{"compound": "Hf4CrN5", "space_group": "I4/m", "method": "PBEsol", "cell volume per atom [A^3/atom]": 10.9}
{"compound": "wurtzite GaSb", "method": "WC", "cell volume per atom [A^3/atom]": 29.2}
{"compound": "BiTeF", "space_group": "P63mc", "method": "r2SCAN+D3(BJ)", "cell volume per atom [A^3/atom]": 27.0}
{"compound": "Ta3O2", "space_group": "Aem2", "method": "PBE", "cell volume per atom [A^3/atom]": 14.5}